DFT results

## Ti2NbSn [Ama2], on the lattice of Ti2VSn
PBEsol results
remark: doubtful
intrinsic resistivity at 300 K: 128.5 μΩ cm

## tetragonal RhRuZr₄ [P4/mmm, tetragonal]
PBEsol results
intrinsic resistivity at 300 K: 26.4 μΩ cm

## Zr2CN [Pmmn], on the lattice of Nb2CN
r²SCAN results
intrinsic resistivity at 300 K: 8.0 μΩ cm

## VIr3 [Pm-3m]
r²SCAN results
intrinsic resistivity at 300 K: 10.9 μΩ cm

## rhombohedral W₂Zr₂C₃ [R3̄m, rhombohedral]
r²SCAN results
intrinsic resistivity at 300 K: 60.1 μΩ cm

## tetragonal CuMgCa [I4mm, tetragonal]
PBEsol results
intrinsic resistivity at 300 K: 14.5 μΩ cm

## Al5Si [Cmmm]
PBEsol results
intrinsic resistivity at 300 K: 5.2 μΩ cm

## rhombohedral Li₂B [R3̄m, rhombohedral]
PBEsol results
intrinsic resistivity at 300 K: 12.9 μΩ cm

## Mg5Zn [R32]
r²SCAN results
intrinsic resistivity at 300 K: 7.3 μΩ cm

## tetragonal Nb₂MoSi₂ [P4/mbm, tetragonal]
r²SCAN results
intrinsic resistivity at 300 K: 41.0 μΩ cm

## tetragonal PdPtTi₂ [P4/mmm, tetragonal]
PBEsol results
intrinsic resistivity at 300 K: 17.5 μΩ cm

## tetragonal Ga₆AuCa [P4/mmm, tetragonal]
PBEsol results
intrinsic resistivity at 300 K: 23.4 μΩ cm

## orthorhombic Nb₂Mo₂CN₃ [Pmm2, orthorhombic], at the lattice parameters of Ta₂Nb₂CN₃
PBEsol results
intrinsic resistivity at 300 K: 18.8 μΩ cm

## tetragonal Ga₄Ni₂Y [I4/mmm, tetragonal]
PBEsol results
intrinsic resistivity at 300 K: 47.1 μΩ cm

## AuCu5 [P-62m]
PBEsol results
intrinsic resistivity at 300 K: 3.0 μΩ cm

## trigonal Au₂LaBaAs₂ [P3̄m1, trigonal]
PBEsol results
intrinsic resistivity at 300 K: 112.8 μΩ cm

## cubic ZnCuPt₂ [Fm3̄m, cubic]
PBEsol results
intrinsic resistivity at 300 K: 2.5 μΩ cm

## orthorhombic MoTaSi [Fmmm, orthorhombic]
r²SCAN results
intrinsic resistivity at 300 K: 61.9 μΩ cm

## PdNiSi2 [Pmn21], on the lattice of CoNiSi2
PBEsol results
intrinsic resistivity at 300 K: 12.6 μΩ cm

## WMoSi2 [P4mm]
r²SCAN results
intrinsic resistivity at 300 K: 19.9 μΩ cm

## tetragonal AgMgSr [P4/nmm, tetragonal]
r²SCAN results
intrinsic resistivity at 300 K: 13.9 μΩ cm

## cubic Ta [Im3̄m, cubic]
r²SCAN results
intrinsic resistivity at 300 K: 14.2 μΩ cm
measured: resistivity 12.45 μΩ cm (293 K)

## Ni5AgSn2 [Amm2]
r²SCAN results
intrinsic resistivity at 300 K: 12.0 μΩ cm

## Zr2Mo2C3 [R-3m]
r²SCAN results
intrinsic resistivity at 300 K: 50.8 μΩ cm